Calculated properties

rev-vdW-DF2 gives Ir(cyclo[CCHCHCHCH])(C2H4)2 adsorbed on Si-terminated IrSi(011) (axes b < a < c) a shortest interfacial Ir–Si bond, adsorbate Ir to surface Si of 2.42 Å, a shortest iridium-iridium bond from adsorbate to surface of 2.72 Å, a shortest interfacial C–Si bond, adsorbate C to surface Si of 1.91 Å, a shortest interfacial C–Ir bond, adsorbate C to surface Ir of 2.17 Å, a d_max(Ir-C) within the adsorbate of 2.15 Å and a longest carbon-carbon bond length in the adsorbate of 1.54 Å.